SrPbS2 (P4/mmm)
functional: PBEsol
calculated density: 5.698 g/cm3
mean nearest-neighbor separation: 2.965 Å
average distance from Pb to its 6 nearest neighbors: 2.968 Å
average distance from Sr to its 6 nearest neighbors: 2.968 Å

AsSb₃Se₄Te₂ (No. 160)
functional: r2SCAN+rVV10
calculated density: 6.062 g/cm3
mean nearest-neighbor separation: 2.829 Å
a-axis lattice constant: 4.056 Å
c lattice constant: 58.32 Å
average distance from the As site to its 6 nearest neighbors: 2.835 Å

LaPtSb (No. 216)
functional: PBEsol
calculated density: 9.786 g/cm3
mean nearest-neighbor separation: 2.928 Å
a-axis lattice constant: 6.763 Å
average distance from the La site to its 4 nearest neighbors: 2.928 Å

BaMgIn₃ (No. 119)
functional: r2SCAN
calculated density: 5.694 g/cm3
mean nearest-neighbor separation: 3.078 Å
a-axis lattice constant: 4.839 Å
c lattice constant: 12.61 Å
average first-shell bond length around the In site: 2.952 Å